Within r2SCAN on HSE06 geometries, F on O's site next to P on Si's site in alpha-quartz SiO2 [P3221] (charge -1, spin 1/2, about C1 symmetry, nucleus: O with 1 Si at 1.60 Å and 1 P at 1.74 Å, 1.74 Å from the atom with the most spin) (remark: this charge is never the stable one) is found to have a quadrupole coupling eQVzz/h of ¹⁷O of -5.90 MHz and a net spin on the atom (in its Voronoi cell) of 0.122 electrons.